Simulation summary

According to HSE06 on r²SCAN geometries, a Ga atom (neighbours O at 1.86, 1.91, 1.91 and 1.92 Å; nearest metal Ga at 2.82 Å; 1.78 Å from the defect) at an O vacancy with one H 2.9 Å away (charge 0; as H on metal; the missing O was bonded to 3 Ga; the metals nearest to the vacant site are Ga at 1.4 Å, Ga at 1.8 Å, Ga at 2.6 Å, Ga at 3.4 Å and Ga at 3.5 Å) in amorphous Ga2O3 (remark: not checked against measurements; a learned potential made the glass; this method's Ga and In couplings were 30 to 70% too small in two measured radicals; the isotropic part lacks core polarization; this form is never the stable one in HSE06) has an isotropic average Tr(A)/3 of the ⁶⁹Ga hyperfine tensor of 344 MHz, a smallest-magnitude principal value of the ⁶⁹Ga hyperfine tensor of 312 MHz, a ⁶⁹Ga hyperfine tensor eigenvalue of second-largest magnitude of 319 MHz and a principal value of A(⁶⁹Ga) with the largest magnitude of 402 MHz.

According to DFT (r2SCAN), a Ga atom (neighbours O at 1.83, 1.85 and 1.87 Å; H at 1.61 Å; nearest metal Ga at 3.09 Å; 1.61 Å from the defect) at an O vacancy holding one H (charge 0; as H on metal; the missing O was bonded to 3 Ga; nearest metals Ga at 2.0 Å, Ga at 2.0 Å, Ga at 2.1 Å, Ga at 3.2 Å and Ga at 3.4 Å) in a-Ga-Zn-O (cation ratio Ga:Zn = 5:1) (remark: not checked against measurements; a learned potential made the glass; it may ionize in a larger cell; this method's Ga and In couplings were 30 to 70% too small in two measured radicals; the isotropic part lacks core polarization; this form is never the stable one in HSE06) has an isotropic average Tr(A)/3 of the ⁶⁹Ga hyperfine tensor of 238 MHz, a smallest-magnitude principal value of the ⁶⁹Ga hyperfine tensor of 229 MHz, a ⁶⁹Ga hyperfine tensor eigenvalue of second-largest magnitude of 229 MHz and a principal value of A(⁶⁹Ga) with the largest magnitude of 256 MHz.